Simulation summary

Crystal, Case, Method, Result
InP, "O-Si pair (O_{P}–Si_{In}), charge 0, Cs symmetry, local vibrational mode: the 3rd highest of 8", r2SCAN, fraction of the mode's kinetic energy localized on the defect's Si atom 0.44; higher of the kinetic energy distribution (KED) fractions for the 2 phosphorus atoms 2.30 Å from the defect's silicon 0.22; mode KE fraction on one P at 2.30 Å from defect Si (lower of 2 values) 0.21; fraction of the mode's kinetic energy localized on the defect's O atom 0.07; mode KE fraction on one P (2.40 Å from defect Si) 0.03; vibration angle of the defect's Si atom from a ⟨100⟩ direction 1 °
GaN, "B-Li pair (B_{Ga}–Li_{Ga}), charge -1, C1 symmetry, local vibrational mode: the 9th highest of 9, in a phonon gap", r2SCAN, mode kinetic energy fraction on N at 1.60 Å from the defect's B 0.42; fraction of the mode's kinetic energy localized on the defect's Li atom 0.12; fraction of the mode's kinetic energy localized on the defect's B atom 0.10; mode kinetic energy fraction on N at 1.66 Å from the defect's B 0.07